First-principles data

double perovskite LiNd2IrO6 | r2SCAN shifted to the HSE06 gap (remark: 4f levels left out) | theoretical onset above band gap 0.07 eV | onset of direct absorption at 10 per μm 1.68 eV | direct absorption at 589 nm 17 per μm | efficiency of an ideal solar cell 0.5 μm thick by direct absorption 26.9 %